First-principles data

Ca3 N7 P3 (space group P2/c); r²SCAN; volume per atom 12.3 Å^3/atom